Computed values

monoclinic Sr₂Cu₂HfS₅ (strontium copper hafnium sulfide) (space group C2/m)
functional: r²SCAN
shear modulus: 34 GPa
Young's modulus: 86 GPa

monoclinic LiPdAu₂O₄ (lithium palladium gold oxide) (space group C2/m)
functional: r²SCAN
bulk modulus: 122 GPa

tetragonal Ni₇InAs₂ (nickel indium arsenide) (space group I4/mmm)
functional: r²SCAN
volume: 12.9 Å³ per atom

1T-SnSe₂ (space group P3̄m1)
functional: r2SCAN+rVV10
barrier to sliding: 2.19 meV/Å²
barrier to sliding, at the harder gap if there are two: 2.19 meV/Å²

BaCaSb3 (space group Pnna), (110) surface
functional: r2SCAN+rVV10
surface energy: 0.56 J/m²

RuPt15B16 (space group Cm)
functional: r²SCAN
density: 14.36 g/cm³
energy above competing phases: 51 meV/atom
cohesive energy: 6.13 eV/atom
states at Fermi level: 0.35 per eV per atom

ZnMnSn2O6 (space group R3)
functional: HSE06
calculated least direct gap: 2.07 eV

orthorhombic InLiS₂
functional: G0W0 from r2SCAN (with r2SCAN's spin-orbit coupling added)
calculated excess of the least direct gap over the band gap by G0W0 with spin-orbit coupling: 0.00 eV

monoclinic YNi₉Si₃ (yttrium nickel silicide) (space group C2/m), He at an interstitial site (Heᵢ)
functional: r²SCAN
binding energy of one added He atom: -3.15 eV
volume that one added He atom takes up: 8.2 Å³
change of the cell's net moment with one He atom added: 0.00 μB

K2Sr(SeO4)2 (space group R-3m)
functional: HSE06
calculated least direct gap: 6.09 eV
calculated band gap with spin-orbit coupling: 6.09 eV

tetragonal Sn₈PdFe₇Cu₁₆Se₃₂ (space group I4̄2m)
functional: r²SCAN
volume: 23.0 Å³ per atom

tetragonal Li₂CaSnO₄ (lithium calcium tin oxide) (space group I4̄2m)
functional: r²SCAN
calculated band gap: 3.52 eV

hexagonal Ta₂Te₃ (tantalum telluride) (space group P6₃/mmc), (0001) surface
functional: r2SCAN+rVV10
work function: 4.63 eV

orthorhombic K₂Zn₅As₄ (potassium zinc arsenide) (space group Cmcm), (100) surface
functional: r²SCAN
adsorption energy of whole H2 in r2SCAN: -0.05 eV

tetragonal HoCo₂Ge₂ (holmium cobalt germanide) (space group I4/mmm), (001) surface
functional: RPBE
adsorption energy of H by RPBE: -0.13 eV

D019 Co3Pt (space group P63/mmc)
functional: r²SCAN
density: 12.87 g/cm³
energy above competing phases: -49 meV/atom
cohesive energy: 5.08 eV/atom
states at Fermi level: 0.49 per eV per atom